Ca$_2$SnPb$_3$Te$_6$ (space group C2, no. 5) by HSEsol (remark: doubtful: it includes the strain energy of another functional's geometry) -> ΔH$_{mix}$ relative to CaPb$_2$Te$_3$ (Immm) and CaSn$_2$Te$_3$ (Immm) 1.037 meV per atom